Computed values

compound; space group; case; functional; remark; result
Hf2SSeTe2; Imm2, no. 44; -; AM05; -; electronic DOS in a window of about ±0.2 eV centered on the Fermi energy 0.198 states/eV per atom
Ag5InO4; P2/m; -; DFT-PBEsol; -; electronic DOS in a window of about ±0.2 eV centered on the Fermi energy 0.401 states/eV per atom
TiCo2Pt; P4/mmm, no. 123; (001) biaxial strain, ε = -2.25%; DFT-r2SCAN; doubtful; "electronic DOS in a window of about ±0.2 eV centered on the Fermi energy 0.473 states/eV per atom; avg. Fermi velocity vF 3.250 10⁵ m/s; spin polarization ratio near the Fermi energy -88.99 %; highest spin moment of any atom 1.422 μ_B; strain energy Es 15.34 meV atom⁻¹; average of the two in-plane principal stresses (tension taken as positive) -8.720 GPa"
YRu2In2C; P4/mmm, no. 123; -; DFT-r2SCAN; -; "electronic DOS in a window of about ±0.2 eV centered on the Fermi energy 0.502 states/eV per atom; ħω_p (directional average) 3.620 eV; basal-plane Drude plasma energy ħω_p 3.235 eV; ωp ∥ c 4.288 eV; ⟨ρλ⟩ (orientational average) 15.25 10⁻¹⁶ Ω m²; product of resistivity and electron mean free path in the ab plane 18.70 10⁻¹⁶ Ω m²"
AuSnSb; Pmn2_1, no. 31; -; DFT-HSE06; -; electronic DOS in a window of about ±0.2 eV centered on the Fermi energy 0.343 states/eV per atom
Hf3TiIn; Imm2, no. 44; +1% [100] uniaxial strain; N12; -; "electronic DOS in a window of about ±0.2 eV centered on the Fermi energy 1.377 states/eV per atom; strain energy Es 0.526 meV atom⁻¹; σ (uniaxial, tension positive) 0.949 GPa"
ScWV4; F-43m, no. 216; -; MS2; doubtful: the average over energy may be far from the value at the Fermi level itself, and can even change the other way; electronic DOS in a window of about ±0.2 eV centered on the Fermi energy 1.921 states/eV per atom
ScZnNiIn; F-43m, no. 216; -; DFT-PBEsol; -; "electronic DOS in a window of about ±0.2 eV centered on the Fermi energy 0.495 states/eV per atom; avg. Fermi velocity vF 4.438 10⁵ m/s; polycrystalline shear modulus in the Voigt-Reuss-Hill approximation 42.48 GPa; isotropic Young's modulus in the Voigt–Reuss–Hill (VRH) scheme 112.9 GPa; second-order elastic constant C11 136.4 GPa; second-order elastic constant C12 96.95 GPa"